First-principles data

Sr2CeUO6 (space group P21/c)
functional: r2SCAN+U shifted to the HSE06 gap
refractive index at 589 nm nearly normal to the ab plane: 1.94
refractive index at 589 nm for light polarized along b: 1.95
589 nm refractive index along an indicatrix axis inclined at 4° to a: 1.96

LaAu4Si2 (space group Cmmm)
functional: r2SCAN
Si–Si nearest-neighbor distance: 2.42 Å
distance between the nearest gold and silicon atoms: 2.50 Å
distance between the nearest lanthanum and gold atoms: 3.26 Å

Ce3RuSn6 (space group Cmcm)
functional: r2SCAN
per-atom electron population of the occupied Sn(5s) states: 1.4
normalized first moment of the occupied Sn 5s projected density of states about E_F: -7.31 eV
per-atom electron population of the occupied Sn(5p) states: 2.6
normalized first moment of the occupied Sn 5p projected density of states about E_F: -2.45 eV

CuP4S3Br (space group Cmce)
functional: r2SCAN+rVV10
per-atom electron population of the occupied Cu(3d) states: 9.7
occupied Cu 3d band centre relative to the VBM: -1.84 eV
per-atom electron population of the occupied P(3p) states: 3.2
per-atom electron population of the occupied S(3p) states: 4.3
per-atom electron population of the occupied Br(4p) states: 5.6
occupied Br 4p band centre relative to the VBM: -2.37 eV